First-principles data

Crystal  Symmetry  Case  Method  Remark  Result
GaAs (gallium arsenide)  F-43m  substitutional Fe on the Ga site at the Ga-core 90° Shockley partial, Burgers vector 1/6⟨112⟩, line along ⟨110⟩, glide plane (111), core structure: glide set, with the double-period reconstruction, one defect per 16.0 Å of line  r²SCAN  not checked against measurements; includes the potential of a charged line, which depends on the cell  (+1/-1) transition level above the bulk valence band maximum for the defect at the dislocation core 0.56 eV
GaN  P63mc  Na on Ga's site at the threading mixed (a+c) dislocation, Burgers vector 1/3⟨11-23⟩, line along [0001], glide plane (1-100), lowest core structure found, one defect per 10.4 Å of line  r²SCAN  not checked against measurements  (+1/0) transition level above the bulk valence band maximum for the defect at the dislocation core 0.81 eV; (0/-1) transition level above the bulk valence band maximum for the defect at the dislocation core 1.28 eV; (-1/-2) transition level above the bulk valence band maximum for the defect at the dislocation core 1.43 eV; bulk defect level (+1/0) above E<sub>v</sub> 0.12 eV; bulk defect level (0/-1) above E<sub>v</sub> 0.51 eV; bulk defect level (-1/-2) above E<sub>v</sub> 0.82 eV
AlN (aluminum nitride)  P6<sub>3</sub>mc  Ga substituting for Al at an a-type threading edge dislocation (TED), Burgers vector 1/3⟨11-20⟩, line along [0001], glide plane (1-100), core structure: 4 ring, one defect per 10.0 Å of line  r²SCAN  not checked against measurements  (0/-1) transition level above the bulk valence band maximum for the defect at the dislocation core 2.85 eV
SiC  P6<sub>3</sub>mc  substitutional In on the Si site at the Si-core 30° Shockley partial in the basal plane, 4H polytype, Burgers vector 1/3⟨1-100⟩, line along ⟨11-20⟩, glide plane (0001), core structure: glide set, with its core atoms paired along the line, one defect per 12.3 Å of line  r²SCAN  not checked against measurements  (+1/-1) transition level above the bulk valence band maximum for the defect at the dislocation core 0.87 eV; bulk defect level (0/-1) above E<sub>v</sub> 0.22 eV
Si  Fd-3m  Cu interstitial at the 90° Shockley partial dislocation, Burgers vector 1/6⟨112⟩, line along ⟨110⟩, glide plane (111), core structure: glide set, with the double-period reconstruction, one defect per 15.4 Å of line  r²SCAN  not checked against measurements  bulk defect level (+1/0) above E<sub>v</sub> 0.66 eV
Ge  Fd-3m  nickel replacing germanium at the Shockley partial of 90° character, Burgers vector 1/6⟨112⟩, line along ⟨110⟩, glide plane (111), core structure: glide set, with the double-period reconstruction, one defect per 16.1 Å of line  r²SCAN  not checked against measurements  (-1/-2) transition level above the bulk valence band maximum for the defect at the dislocation core 0.15 eV; bulk defect level (0/-1) above E<sub>v</sub> 0.09 eV
C  Fd-3m  C vacancy at the 60° perfect dislocation, Burgers vector 1/2⟨110⟩, line along ⟨110⟩, glide plane (111), core structure: glide set, with a 5/7 ring and its core atoms paired along the line, one defect per 10.1 Å of line  r²SCAN  not checked against measurements  (0/-1) transition level above the bulk valence band maximum for the defect at the dislocation core 2.88 eV; bulk defect level (+1/0) above E<sub>v</sub> 0.39 eV; bulk defect level (0/-1) above E<sub>v</sub> 1.81 eV; bulk defect level (-1/-2) above E<sub>v</sub> 4.19 eV
GaP (gallium phosphide)  F-43m  substitutional Zn on the Ga site at the Ga-core 90° Shockley partial, Burgers vector 1/6⟨112⟩, line along ⟨110⟩, glide plane (111), core structure: glide set, with the double-period reconstruction, one defect per 15.4 Å of line  HSE06 on r²SCAN geometries  not checked against measurements; includes the potential of a charged line, which depends on the cell  (+1/-1) transition level above the bulk valence band maximum for the defect at the dislocation core 1.21 eV